First-principles data

HSE06 hybrid DFT run on 4H-SnS2 in P63mc, Mo substituting for Sn, 1 in 8 finished: calculated gap between filled and empty levels = 0.804 eV, net spin moment of the cell = 2 μB, largest spin moment on one atom = 1.617 μB
r2SCAN meta-GGA run on stannite-type Cu2ZnSnS4, Ti substituting for Cu (TiCu), 1 out of 8 (remark: doubtful: the moment doesn't fit the electron count, so bands are partly filled on this k-mesh) finished: calculated gap between filled and empty levels = 0.000 eV
HSE06 hybrid DFT run on Hg2Zn2SeTe3 in Pm, no. 6, Cl substituting for Se (ClSe) (site 1 of 2), 1 out of 4 finished: calculated gap between filled and empty levels = 0.000 eV
r2SCAN+rVV10 run on TaAgS2 in P6_3/mmc, no. 194, neutral Ta vacancy (VTa), supercell of 32 atoms (remark: doubtful: the moment doesn't fit the electron count, so bands are partly filled on this k-mesh) finished: calculated gap between filled and empty levels = 0.000 eV